Calculated properties

At the r²SCAN level, OsTbB2 (Pnma) shows an elastic constant (C44) of 169 GPa, an elastic constant (C55) of 146 GPa and an elastic constant (C66) of 108 GPa.

At the r²SCAN level, AuPd8Fe2 (C2/m) shows an elastic constant (C11) of 262 GPa, an elastic constant (C12) of 155 GPa, an elastic constant (C13) of 114 GPa, an elastic constant (C22) of 217 GPa, an elastic constant (C23) of 153 GPa and an elastic constant (C33) of 262 GPa.

According to r2SCAN+rVV10, ordered Sr0.5Ca0.5Sb2 (Pm) has an elastic constant (C46) of -0.1 GPa.

According to r²SCAN, CdPt3 (Cmmm) has an elastic constant (C11) of 281 GPa, an elastic constant (C12) of 203 GPa, an elastic constant (C13) of 153 GPa, an elastic constant (C22) of 274 GPa, an elastic constant (C23) of 180 GPa and an elastic constant (C33) of 313 GPa.

According to r2SCAN+rVV10, Bi5Sn2Sr4 (P2/m) has an elastic constant (C46) of 3.1 GPa.

According to r2SCAN+rVV10, C12H14Br2I4N2Pb (P21/c) has an elastic constant (C44) of 5.6 GPa, an elastic constant (C55) of 8.6 GPa, an elastic constant (C66) of 2.6 GPa, an elastic constant (C15) of 3.8 GPa, an elastic constant (C25) of -1.4 GPa and an elastic constant (C35) of -2.0 GPa.

According to r²SCAN, Mo2Cu3O10 (P21/c) has an elastic constant (C11) of 38.9 GPa, an elastic constant (C12) of 22.8 GPa, an elastic constant (C13) of 20.5 GPa, an elastic constant (C22) of 58.5 GPa, an elastic constant (C23) of 20.9 GPa and an elastic constant (C33) of 138 GPa.

According to r²SCAN, Al2Zn4Ti3 (C2/m) has an elastic constant (C44) of 93.0 GPa, an elastic constant (C55) of 80.3 GPa, an elastic constant (C66) of 89.2 GPa, an elastic constant (C15) of -6.7 GPa, an elastic constant (C25) of -2.3 GPa and an elastic constant (C35) of -13.5 GPa.

At the r²SCAN level, AlScF6 (R-3) shows an elastic constant (C11) of 67.3 GPa, an elastic constant (C12) of -35.6 GPa, an elastic constant (C13) of 18.1 GPa, an elastic constant (C33) of 104 GPa, an elastic constant (C44) of 52.3 GPa and an elastic constant (C14) of -25.4 GPa.

According to r2SCAN+U, pyroxene NaGe2VO6 has an elastic constant (C11) of 200 GPa, an elastic constant (C12) of 74.7 GPa, an elastic constant (C13) of 51.7 GPa, an elastic constant (C22) of 166 GPa, an elastic constant (C23) of 56.1 GPa and an elastic constant (C33) of 216 GPa.

According to r2SCAN+U, CoSrP2O7 (P21/c) has an elastic constant (C46) of -10.1 GPa.

According to r²SCAN, GaPt6La2B (I4mm) has an elastic constant (C11) of 207 GPa, an elastic constant (C12) of 111 GPa, an elastic constant (C13) of 124 GPa, an elastic constant (C33) of 224 GPa, an elastic constant (C44) of 48.8 GPa and an elastic constant (C66) of 53.8 GPa.

At the r²SCAN level, Mg5Al (P-62m) shows an elastic constant (C11) of 69.6 GPa, an elastic constant (C12) of 34.1 GPa, an elastic constant (C13) of 29.1 GPa, an elastic constant (C33) of 76.9 GPa and an elastic constant (C44) of 16.4 GPa.

At the r²SCAN level, InNa3K2O4 (Pnnm) shows an elastic constant (C11) of 77.1 GPa, an elastic constant (C12) of 21.1 GPa, an elastic constant (C13) of 41.7 GPa, an elastic constant (C22) of 79.2 GPa, an elastic constant (C23) of 37.4 GPa and an elastic constant (C33) of 93.2 GPa.

According to r2SCAN+rVV10, Y4Sb3Se (Cmmm) has an elastic constant (C11) of 125 GPa, an elastic constant (C12) of 19.5 GPa, an elastic constant (C13) of 63.3 GPa, an elastic constant (C22) of 169 GPa, an elastic constant (C23) of 20.7 GPa and an elastic constant (C33) of 124 GPa.

According to r²SCAN, Sc2Sr3O6 (I4/mmm) has an elastic constant (C11) of 175 GPa, an elastic constant (C12) of 111 GPa, an elastic constant (C13) of 64.2 GPa, an elastic constant (C33) of 188 GPa, an elastic constant (C44) of 49.9 GPa and an elastic constant (C66) of 90.2 GPa.

At the r2SCAN+rVV10 level, cis-PtN2H6Cl2 shows an elastic constant (C24) of -1.0 GPa, an elastic constant (C25) of -0.2 GPa, an elastic constant (C26) of 3.2 GPa, an elastic constant (C34) of 4.5 GPa, an elastic constant (C35) of 1.2 GPa and an elastic constant (C36) of 0.4 GPa.

According to r2SCAN+rVV10, Cu2CsBrCl2 (P21/m) has an elastic constant (C46) of 1.2 GPa.

According to r²SCAN, AuAg5F4 (Cm) has an elastic constant (C44) of 15.0 GPa, an elastic constant (C55) of 15.2 GPa, an elastic constant (C66) of 1.8 GPa, an elastic constant (C15) of 8.3 GPa, an elastic constant (C25) of -1.8 GPa and an elastic constant (C35) of 10.6 GPa.

According to r²SCAN, InZnRh (Cmcm) (remark: elastically unstable) has an elastic constant (C11) of 199 GPa, an elastic constant (C12) of 99.5 GPa, an elastic constant (C13) of 119 GPa, an elastic constant (C22) of 157 GPa, an elastic constant (C23) of 90.6 GPa and an elastic constant (C33) of 208 GPa.

At the r²SCAN level, Au3La2Ge (Pmm2) shows an elastic constant (C11) of 84.4 GPa, an elastic constant (C12) of 64.5 GPa, an elastic constant (C13) of 56.0 GPa, an elastic constant (C22) of 158 GPa, an elastic constant (C23) of 92.0 GPa and an elastic constant (C33) of 154 GPa.

At the r²SCAN level, Nb3B4 (Immm) shows an elastic constant (C44) of 238 GPa, an elastic constant (C55) of 203 GPa and an elastic constant (C66) of 251 GPa.

At the r²SCAN level, Nd3CuSnS7 (P63) shows an elastic constant (C11) of 112 GPa, an elastic constant (C12) of 36.2 GPa, an elastic constant (C13) of 50.4 GPa, an elastic constant (C33) of 52.5 GPa and an elastic constant (C44) of 33.4 GPa.

According to r²SCAN, GaZn2Cr (P4/mmm) has an elastic constant (C11) of 171 GPa, an elastic constant (C12) of 65.9 GPa, an elastic constant (C13) of 53.7 GPa, an elastic constant (C33) of 182 GPa, an elastic constant (C44) of 72.8 GPa and an elastic constant (C66) of 74.5 GPa.